Simulation summary

r2SCAN meta-GGA run on BaBi4Sn4O15 in Cmc21 finished: shear modulus of elasticity = 56 GPa, elastic modulus = 139 GPa